First-principles data

We ran WC on the (11-20) surface of RuNi2Cu2 (R-3m) (6.4 Å film) and found that its mean density of states in a window of roughly ±0.2 eV centred on E_F is 1.103 states/eV per atom, its electron spin polarization in an energy window around E_F is -20.88 % and its maximum local spin moment is 0.470 μB.
When a (100)-oriented Ga₃IrCa surface (I4mm) (8.4-Å-thick slab) is calculated with r²SCAN-L, the mean density of states in a window of roughly ±0.2 eV centred on E_F is 0.543 states/eV per atom.
When a free-standing 2D crystal of MoTaS₃Se (Cm) (N = 2 layers) is calculated with LDA, the mean density of states in a window of roughly ±0.2 eV centred on E_F is 0.500 states/eV per atom.
We ran HSE06 on SnNiLa₃ (P6₃/mmc) and found that its mean density of states in a window of roughly ±0.2 eV centred on E_F is 0.764 states/eV per atom.
We ran r2SCAN on a (11-20)-oriented ZnLaSi surface (P-6m2) (4.2-Å-thick slab) and found that its mean density of states in a window of roughly ±0.2 eV centred on E_F is 1.074 states/eV per atom.
When a (001)-oriented In₂IrLa surface (Cmcm) (4.1-Å-thick slab) is calculated with r2SCAN, the mean density of states in a window of roughly ±0.2 eV centred on E_F is 1.310 states/eV per atom.
We ran HSE06 on a (100)-oriented W₈Nb surface (I4/mmm) (9.5-Å-thick slab) and found that its mean density of states in a window of roughly ±0.2 eV centred on E_F is 0.470 states/eV per atom.
When ordered Hf₀.₈Zr₀.₂Fe (P4/mmm) is calculated with r2SCAN, the mean density of states in a window of roughly ±0.2 eV centred on E_F is 0.265 states/eV per atom.